Simulation summary

r²SCAN run on carbon in place of silicon close to where SiO2 meets the polar surfaces of the 4H polytype of SiC, 5.2 Å into amorphous SiO2 from interface 2 (C face, (000-1), of 4H-SiC), site bonded to 4 O (remark: one site in one model; one charge is only metastable; not converged with the cell's size; the same calculation in HSE06 missed its lab check) finished: E(0/-2) − EV in terms of the 4H-SiC valence band edge = 3.29 eV